Computed values

formula & system & theory & remark & ν_min of the three Br modes (host fixed) [1/cm] & frequency of the second-lowest of the three bromine vibrational modes with the host held fixed [1/cm] & highest of the three local vibrational mode (LVM) frequencies of Br in the frozen host [1/cm] \\
\hline
added bromine atom in amorphous Ta₃₆Si₁₄N₅₀ & in one cell, at the most stable site, with nearby atoms Ta 2.60, Ta 2.65, Ta 2.75, N 2.82, Ta 2.91, N 2.92, N 2.93, N 2.99 Å away & r2SCAN & a most stable site has a host atom moved to another place, and a lower one may have been missed; a learned potential made the glass & 150 & 163 & 223 \\
added bromine atom in amorphous Ti₃₅Si₂₂N₄₃ & in one cell, at the most stable site, with nearby atoms Ti 2.57, Ti 2.61, Ti 2.70, Ti 2.73, N 2.76, Ti 2.87, N 2.92 Å away & r2SCAN & a most stable site has a host atom moved to another place, and a lower one may have been missed; a learned potential made the glass & 142 & 176 & 200 \\